## Sr2LaF8 in Immm
DFT-r2SCAN results
ΔE to VB top of opposite spin: 0.11 eV

## AgHfF6 in Fm-3m
DFT-r2SCAN results
ΔE to VB top of opposite spin: 0.41 eV

## RbFeCrF6 in C2, monoclinic
r2SCAN+U results
ΔE to VB top of opposite spin: 1.44 eV

## Fr2LiYbCl6 in Fm-3m, cubic
r2SCAN+rVV10 results
ΔE to VB top of opposite spin: 0.08 eV

## Rb3CaF6 in P-1, triclinic
DFT-r2SCAN results
ΔE to VB top of opposite spin: 0.03 eV

## RbFeInF6 in C2
r2SCAN+U results
ΔE to VB top of opposite spin: 1.95 eV

## Li4SrCu3F12 in Im-3, cubic
DFT-r2SCAN results
ΔE to VB top of opposite spin: 0.24 eV

## Na2(HF2)F2 in P2/m, monoclinic
DFT-r2SCAN results
ΔE to VB top of opposite spin: 0.26 eV

## RaYb2F8 in C2/m
DFT-r2SCAN results
ΔE to VB top of opposite spin: 0.94 eV

## AcH2F6 in C2/m
DFT-r2SCAN results
ΔE to VB top of opposite spin: 0.23 eV

## KMg(SO4)2 in P-1
DFT-r2SCAN results
ΔE to VB top of opposite spin: 0.18 eV

## RbLiRuF6 in P312, trigonal
DFT-r2SCAN results
ΔE to VB top of opposite spin: 0.76 eV

## KNaOsF6 in P312, trigonal
DFT-r2SCAN results
ΔE to VB top of opposite spin: 0.62 eV

## Cs3YF7 in Cm
DFT-r2SCAN results
ΔE to VB top of opposite spin: 0.02 eV

## Rb6CuF12 in R-3, rhombohedral
DFT-r2SCAN results
ΔE to VB top of opposite spin: 0.53 eV

## NaCa2EuF8 in I4/mmm, tetragonal
DFT-r2SCAN results
ΔE to VB top of opposite spin: 1.33 eV